Calculated properties

We ran DFT-LDA on SnSiO4 in P21/c (-1% uniaxial strain along [100]) and found that its average volume per atom is 9.7 Å³/atom.